DFT results

Q: What does BEEF-vdW on rev-vdW-DF2 geometries give for an ordered monolayer of the amine C4H11N (R-NH2 → RNH2*, R = butyl) on pristine (111) facet of Pd (remark: this kind of calculation missed its lab check; r2SCAN+rVV10's magnetism here may be an artefact)?
A: The grafting density σ with minimum energy per molecule (σ = 3.81, 4.36 or 5.09) is 3.81 molecules/nm².

Task: estimate the rev-vdW-DF2 result for an ordered monolayer of the phosphonic acid C12H27O3P (R-PO(OH)2 → RPO3H* + H*, R = dodecyl, H* on a surface anion) on pristine MgO(100) (remark: this kind of calculation missed its lab check; at one density or more, protons moved, so the layer isn't quite the equation's product; at one density or more, the molecules pull a cation off the surface, and may etch it).
Answer: grafting density σ with minimum energy per molecule (σ = 3.25, 3.79 or 4.55) 4.55 molecules/nm²

Task: estimate the r²SCAN+rVV10 on rev-vdW-DF2 geometries result for an ordered monolayer of the thiol C11H25NS (R-SH → RS* + H*, R = 11-aminoundecyl, H* on a surface anion) on clean monoclinic ZrO2(-111) (remark: this kind of calculation missed its lab check; at one density or more, protons moved, so the layer isn't quite the equation's product).
Answer: coverage Γ with the lowest energy per adsorbed molecule (2.25 or 4.51) 2.25 molecules/nm²

Task: estimate the optB88-vdW on rev-vdW-DF2 geometries result for an ordered monolayer of the phosphonic acid C12H27O3P (R-PO(OH)2 → RPO3H* + ½ H2, R = dodecyl) on pristine (110) facet of Cu (remark: this kind of calculation missed its lab check).
Answer: grafting density σ with minimum energy per molecule (σ = 3.19, 3.72 or 4.46) 4.46 molecules/nm²